Crystal	Case	Theory	Remark	Thermodynamic charge transition level ε(-1/-3) referenced to the In0.5Ga0.5As valence band maximum [eV]
near-interface Ga vacancy, Al2O3 on As-terminated (001) In0.5Ga0.5As	site 2.4 Å inside In0.5Ga0.5As from interface 1, where the upper (001) face of In0.5Ga0.5As, terminated by As, meets Al2O3, with 4 As nearest neighbours	r2SCAN meta-GGA	one site in one model; one charge is only metastable; includes a wider rearrangement of the stack; not converged with the cell's size; the same calculation in HSE06 missed its lab check	0.52